Task: estimate the r2SCAN result for Sc$_2$RhCuGa$_4$ in Amm2, #38.
Answer: field gradient Vzz (Rh) 4.30 ×10²¹ V/m², field gradient's asymmetry (Rh) 0.23, field gradient Vzz (Cu) 2.72 ×10²¹ V/m², field gradient's asymmetry (Cu) 0.25, quadrupole coupling size (Cu) 14.5 MHz and highest NQR line (Cu) 7.30 MHz

Task: estimate the r2SCAN result for GdHSe in P-6m2, #187.
Answer: field gradient Vzz (Gd) 6.67 ×10²¹ V/m², field gradient's asymmetry (Gd) 0.02, quadrupole coupling size (Gd) 205 MHz, highest NQR line (Gd) 102 MHz, field gradient Vzz (H) -0.47 ×10²¹ V/m² and field gradient's asymmetry (H) 0.00